Calculated properties

Q: What does r²SCAN give for a nearest-neighbor V$_{\mathrm{O}}$–Y$_{\mathrm{Zr}}$ pair in ordered Hf$_{0.5}$Zr$_{0.5}$O$_2$ in Pc, #7 (at an O site coordinated by 1 Hf and 2 Zr (mean distance 2.11 Å), magnetic moment 1 μB in charge state +2 and 0 μB in charge state +1) (remark: one charge would lose its carrier to a band; the host also self-traps holes; such energies were too low in their lab check)?
A: The vertical valence-band-to-defect transition energy, initial charge +2 is 0.91 eV.

Q: What does HISS give for interstitial Ta in wurtzite GaN in P63mc (net spin 0 μB at charge +3 and 1 μB at charge +2) (remark: the same atoms are lower as another defect; such barriers missed their lab check, and real ones can be far lower)?
A: The electron capture barrier E$_b$ (classical, CCD, initial charge state q = +3) is 0.44 eV and the non-radiative electron-capture barrier by Marcus theory, starting from charge state +3 is 0.25 eV.

Task: estimate the r2SCAN+rVV10 result for the reaction Hf(NEtMe)4 → Hf(NEtMe)3* + NEtMe* (dissociative adsorption) on bare monoclinic HfO$_2$(-111) (periodic surface cell, 1.31 nm²) (remark: this method missed its lab check on barriers; a higher saddle may lie on the way; a lower path may exist; crowded by its periodic images; the saddle covers only a later part of the step; the saddle covers only part of the step).
Answer: E$_a$,rev 0.57 eV

Task: estimate the transition-state theory on HSE06-D3(BJ) on r2SCAN+rVV10 geometries result for Br (one atom) on suspended graphene containing a divacancy (remark: not checked against measurements; bonds of the sheet break open; the atom probably desorbs more easily than it passes; rough, by a factor of ten or more; no tunnelling).
Answer: log₁₀ of the rate in s⁻¹ of crossing the membrane's permeation barrier from the landing site (T = 25 °C) -17.8 and log₁₀ of the rate in s⁻¹ of crossing the membrane's permeation barrier from the landing site (T = 400 °C) -1.4

Q: What does HSE06 ΔSCF on r2SCAN+rVV10 geometries give for a Si atom (bonded to 3 H and Si) of intact adsorbed Si2H6 on clean m-ZrO$_2$(-111) (surface coverage 0.75 nm⁻²) (remark: not checked against measurements; at best metastable, as a reacted form is lower)?
A: The Si 2p3/2 core-level shift (CLS) from the line of Si with bonds to 3 H and to Si in gas-phase Si$_2$H$_6$ is -1.85 eV.

Q: What does rev-vdW-DF2//r2SCAN+rVV10 give for the etch step (*N)2(*NH)SiF + H2O(g) → (*N)2SiF(OH)···*NH2 (H2O adding across the Si-N back bond (to *NH)) on amorphous Si3N4 with 4.3 NH2 and 4.3 NH per nm² (at the Si that starts bonded to F at 1.61, N at 1.70, N at 1.78 and N at 1.82 Å, 1.16 nm² cell) (remark: not checked against measurements; its edge-sharing tetrahedra may be unusually reactive; one patch of a glass that a learned potential made; one site of one small amorphous model; other bonds change too; the surface is metastable, as it has a lower form)?
A: The relative energy of the product (separated reactants = 0) is -2.31 eV.

Task: estimate the HSE06 result for the point defect Br$_{\mathrm{Sb}}$ in GaSb-I (remark: an unsure finite-size correction; spin-orbit coupling matters here, and is left out).
Answer: (+2/+1) charge transition level above the VBM 0.57 eV and (+2/+1) charge transition level below the CBM 0.31 eV

Q: What does RPBE give for interstitial F at the RuAl(110)/Ti(0001) coincidence interface (1 solute per 1.26 nm², 10:18 surface unit cell match, twist angle 5.3°, Ti strain -2.2% and -4.2%) (remark: not checked against measurements; an idealized interface, with no sites tried inside the Ti; a lower, rearranged form isn't counted; it has slipped into the other material's first layer)?
A: The E$_{seg}$,min (bulk interstitial reference in RuAl, negative = bound) is -3.77 eV.

Task: estimate the ωB97M-V//ωB97X-D3(BJ) result for In(CH$_3$)$_2$(OH) + H$_2$O → In(CH$_3$)(OH)$_2$ + CH$_4$ (gas-phase protonolysis) (remark: this method missed its lab check on activation energies).
Answer: enthalpy of the singlet transition state relative to the separated reactants at 298 K 58.2 kJ mol⁻¹

Task: estimate the r²SCAN result for a Zn atom (bonded to 4 O; 3.87 Å from the defect) at an O vacancy (charge +2; the missing O was bonded to 4 Zn; nearest metals Zn at 2.4 Å, Zn at 2.5 Å, Zn at 2.7 Å, Zn at 2.8 Å and Zn at 3.2 Å) in amorphous Ga-Zn oxide (Ga:Zn = 1:2) (remark: not checked against measurements; a learned potential made the glass; without the cell's charged background, about 0.2 eV higher per unit of positive charge; with the core hole its sign may differ).
Answer: Zn 1s binding energy shift without final-state effects, relative to the Zn average in the defect-free film 0.15 eV and ΔE$_B$(Zn 1s, initial state) with respect to the same site in the defect-free cell 0.14 eV

Task: estimate the DD-PBE0 on HSE06 geometries result for Al on Si's site next to interstitial H in HfSiO4 in I41/amd (charge +1, spin 1/2, about C1 symmetry, nucleus: O with 1 Si at 1.63 Å and 2 Hf at 2.12 to 2.33 Å, 2.67 Å from the atom with the most spin).
Answer: ¹⁷O isotropic hyperfine coupling constant -9.83 MHz, A$_{dip}$(¹⁷O) (A∥ = A$_{iso}$ + 2A_dip) -9.83 MHz, ¹⁷O NQCC 3.16 MHz and atomic spin population (Voronoi partitioning) 0.054 electrons

Q: What does r2SCAN+rVV10 give for a rutile-type TiO$_2$(110) slab with 7.8 HBr per nm² adsorbed on its originally bare surface (1.15 nm^2 surface supercell) (remark: a rebuilt layer, which a real surface needn't reach; sensitive to the slab's thickness)?
A: The number of back bonds broken in the simulation cell is 4.